Computed values

We ran DFT (r2SCAN) on Si at the Σ5 (001) twist grain boundary in bcc Mo (solute on the Mo site 1.2 Å away from the interface plane, boundary area of 0.99 nm² per solute atom) (remark: this method missed its lab check) and found that its segregation energy from substitutional solution in bulk molybdenum (negative when the solute is bound) is -0.31 eV.